Simulation summary

- titanium disilicide [Fddd, #70], suspended 0.43 nm diameter [001]-oriented nanowire, crystal axes a, b, c in increasing length, each repeating unit containing 9 atoms as Ti3Si6: PBEsol on rescaled r2SCAN geometries (remark: partly reconstructed from the ideal cut) Fermi-level DOS per atom 0.737 states/(eV atom)